First-principles data

Mg-site Ca in rock salt MgSe (sublattice concentration 1/27) was studied in SCAN (remark: doubtful: it includes the strain energy of another functional's geometry), where its substitution energy equals -1.45 eV.
Ga-site Ti in InGaAsSb [P3m1, trigonal] (sublattice concentration 1/9) was studied in vdW-DF-C09 (remark: doubtful: it includes the strain energy of another functional's geometry), where its substitution energy equals 0.83 eV.
N substituting for S (site 2 of 3) in Sc5GeS5 [C2/m] (1 in 20) was studied in BEEF-vdW (remark: doubtful: it includes the strain energy of another functional's geometry), where its substitution energy equals 1.47 eV.
Y-site Sc in ThSi2-type YSi₂ [I4₁/amd, tetragonal] (sublattice concentration 1/10) was studied in r2SCAN, where its substitution energy equals 0.69 eV.
P substituting for O (next to 3 Ga and 1 Ni) in NiGa2O4 [Imma] (1 in 16) was studied in N12 (remark: not the ground state; doubtful: it includes the strain energy of another functional's geometry), where its substitution energy equals 5.34 eV.
Within MACE-MPA-0 (machine-learned potential), Ag substituting for Ir (6-fold site) in La3Ir7Pd2 [C2/m] (1 in 21) is found to have a substitution energy of 1.04 eV.
Ag-site Ti in silver aluminum sulfide AgAlS₂ [P3m1, trigonal] (sublattice concentration 1/9) was studied in LDA (remark: doubtful: it includes the strain energy of another functional's geometry), where its substitution energy equals 0.45 eV.
Ru-site Ag in Mo₂RuAl₅ intermetallic [P4/mmm, tetragonal] (sublattice concentration 1/4) was studied in HSE06 (remark: doubtful: it includes the strain energy of another functional's geometry), where its substitution energy equals 0.35 eV.
Within PET-OMat-S (machine-learned potential), Ni-site Pd (site 2 of 4) in RhCo₅Ni₄ intermetallic [P1, triclinic] (sublattice concentration 1/12) is found to have a substitution energy of 0.26 eV.
Within r2SCAN, Al substituting for In in Ba5InSi2 [Fmmm] (1 in 4) is found to have a substitution energy of 0.99 eV.
Within PBEsol, Y-site Ta in CaYPd₄Al₂ intermetallic [P6̄m2, hexagonal] (sublattice concentration 1/4) is found to have a substitution energy of 2.25 eV.
La-site Hf in lanthanum platinum arsenide LaPtAs [P6̄m2, hexagonal] (sublattice concentration 1/12) was studied in PET-MAD-S 1.6 (machine-learned potential), where its substitution energy equals 1.64 eV.